Crystal; Symmetry; Case; Functional; Remark; Result
InGaZnO4 (IGZO); P2/m, monoclinic; gallium–lithium complex (Ga_{Zn}–Li_{Zn}), ordered cation arrangement, most stable geometry at each charge q; HSE06; not checked against measurements; "minimum principal component of the elastic dipole tensor for q = 0 (positive = expansive) -5.9 eV; P2 (q = 0), elastic dipole tensor eigenvalue with P1 ≤ P2 ≤ P3 (positive for expansion) -4.9 eV; largest principal value of the elastic dipole tensor in charge state 0 (positive for lattice expansion) -4.3 eV"
two-atom system of uncharged Na and As in free space; -; lowest-energy state found, μ > 0 for As(δ+) polarity; scalar-relativistic r²SCAN; -; "electric dipole moment μ(r = 0.5 Å) 0.76 D; electric dipole moment μ(r = 0.6 Å) -1.27 D; electric dipole moment μ(r = 0.7 Å) -4.10 D; electric dipole moment μ(r = 0.8 Å) -4.33 D; electric dipole moment μ(r = 0.9 Å) -4.61 D; electric dipole moment μ(r = 1 Å) -4.86 D"
a Si dangling bond (backed by three N) near the interface of Si3N4 on the polar faces of GaN; -; 1.0 Å into the amorphous Si3N4 from interface 2, the N face, (000-1), of GaN against Si3N4, total charge 0, reaction: Si-H + H2O → Si-OH + H2; RPBE; "one path at one site in one model; not checked against measurements"; "energy barrier from the initial state to the transition state 1.74 eV; reverse barrier 1.38 eV; reaction energy 0.36 eV"
non-crystalline Si3N4 with 4.3 surface NH2 and 4.3 surface NH per square nanometer; -; reaction N-H* + AlMe3 → N-AlMe2* + CH4 (AlMe3 = trimethylaluminium), surface cell area 1.16 nm², p = 10 Pa; transition-state theory on rev-vdW-DF2//r²SCAN+rVV10; "this method missed its lab check on sticking probabilities; its edge-sharing tetrahedra may be unusually reactive; one patch of a glass that a learned potential made; the slab has a lower form"; "log₁₀ of the net reaction rate per surface site (s⁻¹) at 150 °C, side reactions ignored 2.4; log₁₀ of the net reaction rate per surface site (s⁻¹) at 250 °C, side reactions ignored 2.8; log₁₀ of the net reaction rate per surface site (s⁻¹) at 350 °C, side reactions ignored 2.0; log₁₀ of the net reaction rate per surface site (s⁻¹) at 450 °C, side reactions ignored 1.5"
decomposition step of surface-bound cyclic CH2CH2CH2CH2CH to cyclic CH2CH2CH2CHCH plus adsorbed H on Mo(111); -; -; rev-vdW-DF2; this method missed its lab check; transition-state energy relative to the adsorbed reactant 0.28 eV
reaction MnO(g) → Mn(g) + O(g); -; -; PBE0-D3(BJ)//ωB97X-D3(BJ); not checked against measurements; bond dissociation energy (BDE) at 0 K 3.97 eV
HfO2:Eu (Pca2₁, 6.25% cation-site substitution, 1.56% of O sites vacant for charge balance); -; 0 GPa, Hf30Eu2O63 quasirandom supercell, single configuration; PBEsol; not checked against measurements; "lattice parameter a 5.249 Å; b-axis length 5.037 Å; c-axis lattice parameter 5.076 Å"
silicon-I; -; gallium–copper complex (Ga_{Si}–Cu_{i}), charge 0, atom: Ga with 4 Si at 2.33 to 2.45 Å and 1 Cu at 2.39 Å, part of the defect; HSE06 ΔSCF on r²SCAN geometries; "such values missed their lab check, which had only other elements; one k-point can split like atoms by about 0.3 eV"; Ga 2p binding energy minus that of gallium substituting for silicon in charge state -1 0.65 eV
anatase polymorph of TiO2; -; sp. gr. I41/amd, zero applied stress; r²SCAN+rVV10; not checked against measurements; "average Ti bond length 1.945 Å; smallest nearest-neighbor distance around Ti 1.929 Å; ECN of Ti 6; maximum titanium offset with respect to its site in the ideal structure 0.00 Å; maximum oxygen offset with respect to its site in the ideal structure 0.00 Å"
a-Si2N2O with NH2, OH and NH surface densities of 1.7, 3.4 and 3.4 nm⁻²; -; reaction O-H* + GeCl4 → O-GeCl3* + HCl, 1.18 nm² supercell; HSE06-D3(BJ)//r²SCAN+rVV10; "not checked against measurements; its edge-sharing tetrahedra may be unusually reactive; one patch of a glass that a learned potential made; the slab has a lower form"; ΔE_rxn (separated reactants → separated products) -0.23 eV
CO2 on Cu(111); -; -; detailed balance with unit sticking on optB88-vdW//rev-vdW-DF2; the same calculation in rev-vdW-DF2 missed its lab check on binding energies; "base-10 logarithm of the desorption rate constant in s⁻¹ at 200 °C 12.1; base-10 logarithm of the desorption rate constant in s⁻¹ at 300 °C 12.3; base-10 logarithm of the desorption rate constant in s⁻¹ at 400 °C 12.4"
single oxygen vacancy near the interface between (100)-oriented orthorhombic Hf0.5Zr0.5O2 and the amorphous SiO2 beneath it; -; layer: amorphous SiO2, distance from interface 1: 0.6 Å, bonded atoms: 1 Hf + 1 Si; HSE06; "one site in one model; includes a wider rearrangement of the stack; not converged with the cell's size; this method missed its lab check; includes rebonding"; ΔQ (+2/0) 19.1 amu^½ Å
hydrogenated amorphous silicon carbonitride (SiCN:H) with 39% H (modelled as Si36N22C28H54); -; reaction Si-CH3 + NH3 → Si-NH2 + CH4 of one molecule with one Si-CH3 bond, at one 1.87 Å bond picked as typical, with the attacked Si bonded to 2 N and 2 C, and the leaving C to 3 H and 1 Si at angles of 110°, 111° and 113° to the bond; transition-state theory on r²SCAN+rVV10; "not checked against measurements; the glass is a bond-switching model; no tunnelling or back reaction"; "lg A at 25 °C (prefactor A in s⁻¹, incl. ZPVE contribution) 15.1; intrinsic rate constant at 400 °C with the molecule in place at the bond (log10 of the value in s⁻¹) 0.6; log10 of the rate in s⁻¹, normalized per bond, at the equilibrium gas loading for 1 bar and 400 °C -9.8; lg A at 400 °C (prefactor A in s⁻¹, incl. ZPVE contribution) 13.8; intrinsic rate constant at 900 °C with the molecule in place at the bond (log10 of the value in s⁻¹) 5.9; log10 of the rate in s⁻¹, normalized per bond, at the equilibrium gas loading for 1 bar and 900 °C -3.2"
InP (indium(III) phosphide); F-43m, cubic; stretched along [111] with all other stress components relaxed to a constant 4 GPa hydrostatic pressure, stress and strain in excess of their hydrostatic values; r2SCAN; -; tensile Cauchy stress σ at a strain of 15% 15.9 GPa
gas-phase negative ion formation via e⁻ + MoF4Cl → MoF4 + Cl⁻; -; -; r²SCAN-D4//ωB97X-D3(BJ); not checked against measurements; thermochemical onset at 0 K -0.56 eV
gas-phase reaction WCl2(OH)4 → WCl2(OH)3 + OH; -; -; PBE0-D3(BJ); -; "W-L bond length in the reactant (L = leaving ligand, bound through O) 1.872 Å; cumulative Wiberg-Mayer bond order of the leaving ligand to the remaining fragment 0.97; relaxed force constant of the cleaved bond, before cleavage 365 N/m; Bader charge of the leaving ligand in the reactant -0.48 e; unrelaxed electronic dissociation energy 468 kJ mol⁻¹"